Calculated properties

| Compound | Space group | Case | Method | Remark | Result |
|---|---|---|---|---|---|
| m-hafnium(IV) oxide | - | In_Hf-In_Hf associate, charge -1, spin 1/2, about C1 symmetry, nucleus: O with 2 Hf at 2.01 to 2.13 Å and 1 In at 2.11 Å, 2.78 Å from the atom with the most spin | HSE | this charge is never the stable one | net p spin on the atom (in its PAW sphere) 0.038 electrons |
| α-cristobalite SiO2(101) with 4.9 NH2 per nm² | - | surface N atom (bonded to H and Si, and to Si of the adsorbate; donating an H bond to N; level with the adsorbate-free surface's top heavy atom) beside the adsorbed product of the step N-H* + Si2Cl6 → N-Si(SiCl3)Cl2* + HCl (SiCl3 = trichlorosilyl), coverage 0.61 per nm² | r2SCAN on r2SCAN+rVV10 geometries | one of several forms of this termination; the surface is metastable, as it has a lower form; the product may have lower forms | Bader charge of N (ground state) -2.01 e; Bader charge of N (with the core hole, counting its charge) -1.60 e |
| otherwise H-covered Si(001)-2×1 with rebonded SB steps | - | reaction SiH2Cl2(g) → SiH2Cl* + Cl* (dissociative adsorption) at two neighbouring rebonded atoms at a step's foot (bare Si and bare Si), 4.73 nm² cell | transition-state theory on HSE06-D3(BJ)//r2SCAN+rVV10 | r2SCAN+rVV10 missed its lab check on barriers; a lower path may exist | log10 of the rate of crossing the barrier in s⁻¹ (from the gas at 1 Torr, per free site, 400 °C) 4.1; log10 of the rate of crossing the barrier in s⁻¹ (from the gas at 1 Torr, per free site, 600 °C) 3.5; log10 of the rate of crossing the barrier in s⁻¹ (from the gas at 1 Torr, per free site, 800 °C) 3.2; log10 of the rate of crossing the barrier in s⁻¹ (from the gas at 1 Torr, per free site, 1000 °C) 3.1; log10 of the rate constant of crossing the barrier in s⁻¹ (from the adsorbed state, 400 °C) 11.1; log10 of the rate constant of crossing the barrier in s⁻¹ (from the adsorbed state, 600 °C) 11.3 |
| wurtzite ZnO | P63mc | Bi on Zn's site, net spin 1 μB at charge +2 and 0 μB at charge +1 | HISS | - | mass-weighted displacement ΔQ between the charge states (+2/+1) 1.63 amu^½ Å; largest displacement of an atom between the charge states (+2/+1) 0.15 Å |
| fluorinated α-phase Al₂O₃(0001) with 15.3 F per square nanometre | - | ligand transfer F* + Al(C2H5)3 → C2H5* + AlF(C2H5)2, which hands C2H5 to a top Al atom (originally bonded to 3 O and 3 F), surface unit cell of 1.37 nm² | rev-vdW-DF2//r2SCAN+rVV10 | not checked against measurements; a surface atom is also pulled from its site; the product has a lower form | reaction energy (from the separated reactants to the separated products) 1.75 eV; desorption energy of the gaseous product 1.63 eV |